Ni2AuGa (P4/mmm), Pb_Ga, 1 in every 8 substituted / r2SCAN+SOC (remark: doubtful: the average over energy may be far from the value at the Fermi level itself, and can even change the other way) / density of states within about 0.4 eV of the Fermi level 0.459 states/eV per atom
Ti2Ni (Fd-3m) / DFT-r2SCAN / energy of formation -0.29 eV/atom; vs observed: formation enthalpy = -20 kcal/mol, or -0.289 eV/atom (298 K)